Task: estimate the DFT (r2SCAN) result for the (010) facet of MnP-type RhSi.
Answer: work function 4.82 eV

Task: estimate the DFT (r2SCAN) result for the (011) facet of orthorhombic Li4Ba3Bi4 intermetallic in Immm, #71.
Answer: work function 3.42 eV

Task: estimate the DFT (r2SCAN) result for the (210) surface of AlTa4Te8 in F-43m.
Answer: work function 4.46 eV

Q: What does DFT-PBEsol give for the (001) surface of WRh in Pmma?
A: The work function is 5.02 eV.

Task: estimate the DFT (r2SCAN) result for the (211) surface of Ta5GaSn2 in I4/mcm.
Answer: work function 4.05 eV

Q: What does DFT (r2SCAN) give for the (101) facet of tetragonal yttrium copper silicide YCu2Si2 in I4/mmm, #139?
A: The work function is 3.15 eV.

Q: What does DFT (r2SCAN) give for the (101) facet of orthorhombic Ba3Au4Sn4 intermetallic in Immm, #71?
A: The work function is 2.67 eV.

Task: estimate the r2SCAN+rVV10 result for the (010) facet of orthorhombic PrPd2Sn4 intermetallic in Cmcm, #63.
Answer: work function 4.38 eV

Q: What does r2SCAN+rVV10 give for the (10-10) facet of trigonal indium selenide In2Se in P-3m1, #164?
A: The work function is 3.84 eV.

Q: What does DFT (r2SCAN) give for the (114) facet of tetragonal Sr4Cd3Tl intermetallic in I4/mmm, #139?
A: The work function is 2.94 eV.

Task: estimate the DFT (r2SCAN) result for the (30-31) facet of hexagonal iron gallium silicide Fe3GaSi2 in P6/mmm, #191.
Answer: work function 4.55 eV

Q: What does DFT-PBEsol give for the (10-12) facet of hexagonal vanadium aluminum nitride V2AlN in P63/mmc, #194?
A: The work function is 3.90 eV.

Task: estimate the DFT (r2SCAN) result for the (210) surface of Ta2PtBe2 in P4/mbm.
Answer: work function 4.81 eV

Task: estimate the r2SCAN+rVV10 result for the (101) facet of tetragonal platinum indium germanide PtInGe in P4/nmm, #129.
Answer: work function 4.45 eV

Task: estimate the DFT (r2SCAN) result for the (312) facet of orthorhombic hafnium zinc tin antimonide Hf5ZnSnSb2 in Cmcm, #63.
Answer: work function 4.00 eV

Task: estimate the DFT (r2SCAN) result for the (101) facet of orthorhombic samarium cobalt germanide SmCoGe in Pnma, #62.
Answer: work function 2.82 eV